Calculated properties

intermetallic WCr2 (I4/mmm), (001) surface, 4.4 Å thin film by PBEsol+DMFT => largest lasting magnetic moment of any d shell in the paramagnetic regime 2.853 μB, largest instantaneous d-shell magnetic moment 3.325 μB